Calculated properties

Li2Pd3As2O12 [#2] by r²SCAN → V/N 11.2 Å³/atom